Zr4CN3 (space group P-3m1), (11-20) surface, 8.0 Å film
functional: HSE06
vacuum work function: 3.59 eV

ordered GaSe0.25S0.75 (space group P-6m2), Al at the Ga position (site 3 of 4), 1 in 32
functional: LDA
remark: doubtful: it includes the strain energy of another functional's geometry
substitutional energy: -0.53 eV

NbMnAs (space group P-62m)
functional: GGA-PBEsol
remark: not the ground state
electronic DOS in a window of about ±0.2 eV centered on the Fermi energy: 0.643 states/eV per atom
spin polarisation near the Fermi level: 7.73 %
modulus of rigidity (Hill average): 91.28 GPa
Hill-averaged Young's modulus: 239.2 GPa
C11: 308.6 GPa
C12: 138.5 GPa

TaW2MoP4 (space group P3m1)
functional: LDA
electronic DOS in a window of about ±0.4 eV centered on the Fermi energy: 0.417 states/eV per atom